Computed values

Crystal & Symmetry & Method & Result \\
\hline
OsTaTi$_2$ & P4/mmm & MACE-MPA-0 (machine-learned potential) & E$_{form}$ -0.34 eV atom⁻¹ \\
BiKMg & P4/nmm & PET-OMAD-S+D3(BJ) (machine-learned potential) & minimum optical phonon frequency ω$_{min}$ at the Γ point (imaginary modes negative) 53.52 1/cm \\